First-principles data

Crystal, Case, Functional, Remark, C-H distance at the transition state (a bond that the reaction forms) [Å], Si-H distance at the transition state (a bond that the reaction breaks) [Å], C-Si distance at the transition state (a bond that the reaction breaks) [Å], Lower bound on the transition state's imaginary frequency [cm-1]
"SiC (4H polytype, (000-1) surface, each top C singly H-terminated)", "etch step (*Si)CH3 + *Si-H → *Si-*Si + CH4(g) (CH4 leaving, with a neighbour's H; once the site has reacted with 2 H2), 0.98 nm² cell", r2SCAN+rVV10, on the hexagonally stacked one of this polytype's two terraces, 1.48, 1.80, 2.48, 1311